LDA predicts that a substitutional antimony impurity at the mercury site (SbHg) in ordered Hg<sub>0.25</sub>Zn<sub>0.75</sub>S in #115 (under +1.2% of biaxial strain in the (001) plane (on the ordered crystal's own axes), 1 in 4) (remark: doubtful: it includes the strain energy of another functional's geometry) has a substitution energy of 2.17 eV. PET-OMat-S+D3(BJ) (machine-learned potential) gives Sn substituting for Ga (site 2 of 4) in Ga4TeSe3 in P3m1 (1 in 16) a substitution energy of 0.85 eV. PBE predicts that a substitutional tin impurity at the phosphorus site (SnP) in cristobalite-type BO<sub>4</sub>P (1 in 5) (remark: doubtful) has a substitution energy of 5.90 eV. PET-MAD-S 1.6 (machine-learned potential) predicts that a substitutional antimony impurity at the tin site (SbSn) (site 2 of 2) in CSn in #186 (1 in 16) has a substitution energy of 0.29 eV. PBE+D3(BJ) predicts that a substitutional nitrogen impurity at the sulfur site (NS) (site 3 of 3) in ordered WS<sub>1.5</sub>Se<sub>0.5</sub> in #156 (1 in 12) has a substitution energy of 1.69 eV. r2SCAN+rVV10 predicts that O substituting for N in Hf3ZnN in Cmcm (1 in 6) has a substitution energy of -1.32 eV. MACE-MPA-0 (machine-learned potential) predicts that Br substituting for S in wurtzite CdS in P63mc (under +0.75% of biaxial strain in the (0001) plane, 1 in 18) has a substitution energy of -0.05 eV. PET-OMat-S (machine-learned potential) predicts that a substitutional germanium impurity at the aluminum site (GeAl) in Al<sub>4</sub>MgS<sub>8</sub>Zn in #119 (1 in 8) has a substitution energy of 2.62 eV. r2SCAN predicts that S substituting for N in layered hexagonal AlN in P63/mmc (1 in 24) (remark: doubtful) has a substitution energy of 6.50 eV. PET-OMat-S (machine-learned potential) predicts that a substitutional cadmium impurity at the magnesium site (CdMg) in Ag<sub>3</sub>Mg in #139 (1 in 8) has a substitution energy of 0.46 eV. r2SCAN predicts that Bi substituting for Ge in Si2GeSn in P3m1 (1 in 9) has a substitution energy of 1.42 eV. PBEsol predicts that a substitutional bismuth impurity at the germanium site (BiGe) (site 4 of 6) in Ge<sub>6</sub>PbSn in #156 (1 in 24) (remark: doubtful: it includes the strain energy of another functional's geometry) has a substitution energy of 0.67 eV. PBE gives a substitutional bismuth impurity at the lead site (BiPb) in O<sub>3</sub>PbTi in #6 (1 in 6) a substitution energy of 1.27 eV. SevenNet-l3i5 (machine-learned potential) gives Ga substituting for Co (site 3 of 3) in Co3NiB2 in Cmmm (1 in 18) a substitution energy of -0.10 eV. PBE gives a substitutional niobium impurity at the tungsten site (NbW) in ordered W<sub>0.5</sub>Mo<sub>0.5</sub>O<sub>3</sub> in #99 (1 in 4) (remark: doubtful: it includes the strain energy of another functional's geometry) a substitution energy of -0.12 eV. PBEsol gives a substitutional nitrogen impurity at the carbon site (NC) (next to 4 Si) in ordered Si<sub>0.5</sub>Ge<sub>0.5</sub>C in #115 (1 in 16) a substitution energy of -0.48 eV. PBEsol predicts that Zn substituting for In (site 1 of 4) in Au2In2SnSb in Pmm2 (1 in 8) has a substitution energy of 0.13 eV. PBEsol gives Cu substituting for Pd in PdZnP4 in Pc (1 in 4) a substitution energy of 1.37 eV. r2SCAN+rVV10 gives a substitutional germanium impurity at the lead site (GePb) in rock-salt PbSe (1 in 16) (remark: doubtful: it includes the strain energy of another functional's geometry) a substitution energy of 1.26 eV. PBE predicts that a substitutional sodium impurity at the strontium site (NaSr) in As<sub>2</sub>Cd<sub>2</sub>Sr in #164 (under +1.2% of biaxial strain in the (0001) plane (on the ordered crystal's own axes), 1 in 6) (remark: doubtful: it includes the strain energy of another functional's geometry) has a substitution energy of 2.11 eV. SevenNet-l3i5 (machine-learned potential) gives a substitutional hydrogen impurity at the oxygen site (HO) in δ-Ga<sub>2</sub>O<sub>3</sub> (1 in 24) a substitution energy of 4.23 eV. PBE+D4 gives a substitutional hydrogen impurity at the oxygen site (HO) in Cu<sub>2</sub>O in #224 (1 in 8) (remark: doubtful) a substitution energy of 2.81 eV. LDA predicts that a substitutional tin impurity at the gallium site (SnGa) in As<sub>2</sub>BGa in #160 (1 in 7) (remark: doubtful: it includes the strain energy of another functional's geometry) has a substitution energy of 1.78 eV. PET-OMat-S (machine-learned potential) predicts that a substitutional vanadium impurity at the molybdenum site (site 1 of 2) in MoN<sub>2</sub>Ta in #164 (1 in 8) has a substitution energy of -1.04 eV.